DFT results

At the PBEsol level, HgZn2Te3 in Cc (temperature: 300, grain: 20) shows a phonon contribution to the thermal conductivity along c at 300 K (Peierls–Boltzmann equation, GGA-PBEsol) of 2.32 W m-1 K-1.